Hf2ZrTi5N8 (space group R3m) was studied in SOGGA, where its density of states N(E) averaged over approximately E$_F$ ± 0.4 eV equals 0.386 states/eV per atom.
Within DFT-HSE06, the Cd$_{Ge}$ defect (site 2 of 3) in IrGe$_4$ (space group P3$_1$21, no. 152) (1 in 24) is found to have a density of states N(E) averaged over approximately E$_F$ ± 0.4 eV of 0.219 states/eV per atom.
The Zn$_{Mo}$ defect in rhombohedral molybdenum diboride (1 in 8) was studied in DFT (LDA), where its density of states N(E) averaged over approximately E$_F$ ± 0.4 eV equals 0.243 states/eV per atom.
Within HISS, the Ni$_{Si}$ defect in Sc$_4$SiTe$_3$ (space group I4/mmm, no. 139) (1 in 4) is found to have a density of states N(E) averaged over approximately E$_F$ ± 0.4 eV of 0.313 states/eV per atom.
Within DFT-r2SCAN, the La$_{Sb}$ (q = 0) defect in La$_4$GaSb (space group C2/c, no. 15) (24-atom cell) is found to have a density of states N(E) averaged over approximately E$_F$ ± 0.4 eV of 1.055 states/eV per atom.
AgAu3O4 (space group P-1) was studied in DFT-PBEsol (remark: doubtful: it relaxed to a cell whose proportions differ from the given one's by over 8%), where its density of states N(E) averaged over approximately E$_F$ ± 0.4 eV equals 0.268 states/eV per atom and its energy of mixing ΔE$_{mix}$ (reference states: AuO and AgO, both in space group C2/c) equals -18.60 meV atom⁻¹.
Within DFT (LDA), TiRuTaVO8 (space group Imm2) is found to have a density of states N(E) averaged over approximately E$_F$ ± 0.4 eV of 0.402 states/eV per atom, a DOS spin polarization near E$_F$ of 20.15 % and a maximum spin magnetic moment on a single atom of 0.310 μB.
Within DFT-PBEsol, the V$_{Ga}$ (q = 0) defect in FeCoGaSi (space group F$\bar{4}$3m, no. 216) (32-atom cell) is found to have a density of states N(E) averaged over approximately E$_F$ ± 0.4 eV of 0.424 states/eV per atom.
The Y$_{Hf}$ defect (12-fold site) in Hf$_5$Te$_4$ (space group I4/m, no. 87) (6.67% Y) was studied in r²SCAN+SOC, where its density of states N(E) averaged over approximately E$_F$ ± 0.4 eV equals 0.571 states/eV per atom.
The Li$_{Cu}$ defect (site 2 of 3) in TiCuAl (space group Amm2, no. 38) (1 in 12) was studied in DFT-PBEsol, where its density of states N(E) averaged over approximately E$_F$ ± 0.4 eV equals 0.829 states/eV per atom, its DOS spin polarization near E$_F$ equals -3.53 %, its net spin magnetization integrated over the cell equals 11.34 μB and its maximum spin magnetic moment on a single atom equals 0.898 μB.
Within r²SCAN+rVV10, a neutral Mn-on-Pt antisite in MnCoPtZn (space group F-43m) (32-atom cell) is found to have a density of states N(E) averaged over approximately E$_F$ ± 0.4 eV of 0.586 states/eV per atom, a DOS spin polarization near E$_F$ of -33.94 %, a net spin magnetization integrated over the cell of 45.15 μB and a maximum spin magnetic moment on a single atom of 3.851 μB.
Within DFT-PBEsol, CoAl$_3$ (space group P4$_2$/mnm, no. 136) is found to have a density of states N(E) averaged over approximately E$_F$ ± 0.4 eV of 0.309 states/eV per atom, a G$_{VRH}$ of 79.25 GPa, an E$_{VRH}$ of 194.4 GPa, an elastic stiffness c11 of 239.9 GPa, an elastic stiffness c12 of 61.12 GPa and an elastic stiffness c13 of 80.02 GPa.
ScVSb (space group Pnma, no. 62) was studied in DFT-r2SCAN, where its density of states N(E) averaged over approximately E$_F$ ± 0.4 eV equals 0.609 states/eV per atom.
Within r²SCAN+D3(BJ), Sb substituting for Pt (next to 3 Pt and 3 Te) in Pt2Te3 (space group R-3m) (1 in 16) is found to have a density of states N(E) averaged over approximately E$_F$ ± 0.4 eV of 0.357 states/eV per atom.
The V$_{Ta}$ (q = 0) defect (site 2 of 2) in Ta$_3$PbS$_6$ (space group P6$_3$/mcm, no. 193) (40-atom cell) was studied in r²SCAN+SOC, where its density of states N(E) averaged over approximately E$_F$ ± 0.4 eV equals 0.308 states/eV per atom.
Within BEEF-vdW, the Al$_{Ge}$ defect (5-fold site) in Y$_2$CoNi$_4$Ge$_3$ (space group P$\bar{4}$m2, no. 115) (1 in 9) is found to have a density of states N(E) averaged over approximately E$_F$ ± 0.4 eV of 0.803 states/eV per atom, a DOS spin polarization near E$_F$ of -18.94 %, a net spin magnetization integrated over the cell of 6.335 μB and a maximum spin magnetic moment on a single atom of 1.653 μB.